Simulation summary

crystal, space group, theory, formation energy [eV per atom]
orthorhombic Tl3AlBr6, "Cmc2_1, orthorhombic", r2SCAN+rVV10, -1.06
tetragonal Fe5NiRh2, "I4/mmm, tetragonal", r2SCAN, -0.14
orthorhombic Sr2GdCu2GaO7, "Ima2, orthorhombic", r2SCAN+U, -2.41
tetragonal Pd2NbIn, "P4/mmm, tetragonal", r2SCAN, -0.39